Calculated properties

At the r2SCAN meta-GGA level, cubic WRh₇ (Fm-3m) shows an electron-phonon mass enhancement parameter λ of 0.330 and an electron mean free path λ (300 K) of 7.703 nm.
At the DFT (PBEsol) level, VW (P21/m) shows an electron-phonon mass enhancement parameter λ of 0.374 and an electron mean free path λ (300 K) of 8.924 nm.
At the r2SCAN meta-GGA level, orthorhombic HfVTi₂N₄ (Pmm2) shows an electron-phonon mass enhancement parameter λ of 0.705 and an electron mean free path λ (300 K) of 2.518 nm.
According to DFT (PBEsol), cubic Nb₃Pd (Pm-3n) (remark: doubtful) has an electron-phonon mass enhancement parameter λ of 2.180 and an electron mean free path λ (300 K) of 0.824 nm.